Calculated properties

## Ru3Co2Al5 in P2/m
GGA-PBEsol results
E_f: -0.63 eV atom⁻¹